Crystal & Symmetry & Method & Result \\
\hline
Tl2MnSiS4 & C2/c & r2SCAN+rVV10 & hole mass (at 13° from [101]) 2.9 m_e; hole mass (along b) 4.3 m_e; hole mass (at 8° from [10−1]) 5.6 m_e \\
MgInGaF6 & P312 & DFT-r2SCAN & hole mass (in the ab plane) 2.0 m_e; hole mass (along c) 1.4 m_e \\
tetragonal Na3PS4 & P-421c & DFT-r2SCAN & hole mass (in the ab plane) 1.5 m_e; hole mass (along c) 1.3 m_e \\
CsAgBiBr6 & C2 & r2SCAN+rVV10 & hole mass (along b) 5.1 m_e; hole mass (at 7° from the normal to the bc plane) 13 m_e; hole mass (at 7° from c) 38 m_e \\
CdSeO4·H2O & P2_1/c & DFT-r2SCAN & hole mass (along b) 1.8 m_e; hole mass (at 15° from c) 4.7 m_e; hole mass (at 15° from the normal to the bc plane) 6.7 m_e \\
NaAgCa2Br6 & R3 & r2SCAN+rVV10 & hole mass (in the ab plane) 12 m_e; hole mass (along c) 4.5 m_e \\
Bi2MgO4 & P4_2/mbc & DFT-r2SCAN & hole mass (in the ab plane) 1.7 m_e; hole mass (along c) 4.5 m_e \\
Pb3O2(CO3) & Pnma & r2SCAN+rVV10 & hole mass (along b) 1.4 m_e; hole mass (along a) 1.7 m_e; hole mass (along c) 7.0 m_e \\
alpha-quartz GeO2 & P3121 & DFT-r2SCAN & hole mass (in the ab plane) 14 m_e; hole mass (along c) 4.4 m_e \\
Sr2Ag(PO4)2 & C2/m & DFT-r2SCAN & hole mass (along b) 1.5 m_e; hole mass (at 5° from a) 3.5 m_e; hole mass (at 5° from the normal to the ab plane) 35 m_e \\
zircon dysprosium vanadate & - & DFT-r2SCAN & hole mass (in the ab plane) 3.5 m_e; hole mass (along c) 6.8 m_e \\
CsRb2Tl3Cl6 & C2/m & r2SCAN+rVV10 & hole mass (along b) 1.6 m_e; hole mass (along c) 1.6 m_e \\
Mn3SnCl8 & R-3m & r2SCAN+U+rVV10 & hole mass (in the ab plane) 2.0 m_e; hole mass (along c) 13 m_e \\
Tl5MnCl8 & Cmmm & r2SCAN+U+rVV10 & hole mass (along a) 0.52 m_e; hole mass (along c) 0.60 m_e; hole mass (along b) 6.3 m_e \\
Al2VF9 & P-3m1 & r2SCAN+U & hole mass (in the ab plane) 9.9 m_e \\
Cs2AgF8 & C2/m & DFT-r2SCAN & hole mass (along b) 1.6 m_e; hole mass (along c) 2.8 m_e \\